Computed values

1. tetragonal HfZr₂Cu (P4/mmm), (110)-oriented surface, 4.4 Å thin film: mBEEF theoretical energy band gap 0.00 eV
2. TiGaF6 (R-3), neutral Ga vacancy, 32-atom cell, from the pure elements: PET-OMat-S (machine-learned potential) defect formation energy 0.26 eV
3. ScTlTe2 (R-3m), As substituting for Te, 1 in 14: PBEsol substitutional energy 0.77 eV
4. AgCuNiSn (R-3m): r2SCAN a-axis lattice constant 4.385 Å, lattice parameter c 21.50 Å, mass density 9.708 g/cm³, mean nearest-neighbour distance 2.677 Å, minimum nearest-neighbour distance 2.667 Å